Computed values

r2SCAN ΔSCF gives a Ta atom (bonded to 5 N at 2.06 to 2.51 Å and 1 O at 2.13 Å; in the electrode's outer plane) in a stack of m-HfO2(001) between two TaN(001) contacts (remark: atoms' shifts narrowly missed their lab check; one small model of the interface; the stack has a lower, rebuilt form) a ΔEB(Ta 4f) relative to TaF5 vapor (solid referred to the Fermi level, vapor to the vacuum level) of -11.33 eV and a shift in Ta 4f binding energy from its average over the electrode's interior tantalum atoms of 0.62 eV.